* vanadium–germanium neutral-atom pair in isolation, lowest electronic state found, relative to the separate atoms: scalar-relativistic ωB97M-V (remark: not checked against measurements) interaction energy (1.2 Å apart) 40.37 eV, interaction energy (1.3 Å apart) 25.58 eV, interaction energy (1.4 Å apart) 16.12 eV, interaction energy (1.5 Å apart) 9.814 eV, interaction energy (1.6 Å apart) 5.646 eV, interaction energy (1.8 Å apart) 1.206 eV